Simulation summary

r2SCAN+D3(BJ) gives the Ba3MoO6 (010) surface (C2/m) (12.1 Å thick layer) (remark: doubtful: the cells may differ in a second way, such as a distortion that only some of them made, so their differences needn't come from the stated change) an electron affinity of 2.0 eV.
HSE12s predicts that the ZrV3C4 (11-20) surface (R-3m) (6.0 Å thick layer) has a calculated band gap of 0.0 eV.
HISS predicts that the Ca2ZrO4 (100) surface (Pbam) (14.2 Å thick layer) has a calculated band gap of 4.3 eV.
HSEsol gives BaZnAlSi2 (I-4m2) a density of states within about 0.2 eV of the Fermi level of 0.335 states/eV per atom.
PET-OMAD-S (machine-learned potential) predicts that WInO4 (P21/c) has a lowest optical phonon at the zone centre (negative if imaginary) of 80.60 cm⁻¹.
r2SCAN meta-GGA predicts that GaAl3N2As2 (P1) has a calculated band gap of 0.0 eV.
HSE06 hybrid DFT predicts that a Zn substitutional on Pt (Zn_Pt) (site 5 of 7) in Pt7Ag5 (Cm) (1 out of 21) (remark: doubtful: it includes the strain energy of another functional's geometry) has a substitution energy of -1.2 eV.
r2SCAN+D3(BJ) gives Y4InSe2S (I4/mmm) a density of states within about 0.4 eV of the Fermi level of 0.270 states/eV per atom and an energy of mixing from Y4InSe3 and Y4InS3 in the I4/mmm structure of 2.939 meV/atom.
r2SCAN meta-GGA gives a Sn substitutional on In (Sn_In) (site 4 of 8) in In4P3As (P3m1) (1 out of 24) a lattice constant a of 4.216 Å, a lattice constant c of 27.62 Å, a mean distance from the doped site to its 4 nearest neighbours of 2.634 Å and a change in volume per atom of 0.588 %.
r2SCAN+rVV10 predicts that the MgTaNi2 (110) surface (P4/mmm) (8.7 Å thick layer) has a work function of 4.3 eV.
DFT (PBEsol) predicts that a neutral C interstitial in V3P (I-4) (32-atom cell) has a density of states within about 0.4 eV of the Fermi level of 0.833 states/eV per atom.
DFT (PBEsol) predicts that the SrYAu2Zn2 (11-20) surface (P-3m1) (6.8 Å thick layer) has a calculated band gap of 0.0 eV.